Calculated properties

rev-vdW-DF2 predicts that the MoO₂I₂ + H → MoO₂I + HI reaction with all species adsorbed on Mo(110) (remark: this method missed its lab check; no saddle, and the path may rise further) has an energy barrier of the proposed pathway from the isolated adsorbed reactants of 2.26 eV.